First-principles data

When LiNiI4 (#10) is calculated with rev-vdW-DF2, the density of states N(E) averaged over approximately E_F ± 0.2 eV is 0.620 states/eV per atom, the spin polarisation in the vicinity of the Fermi level is 24.97 % and the maximum site-projected spin moment is 0.595 Bohr magnetons.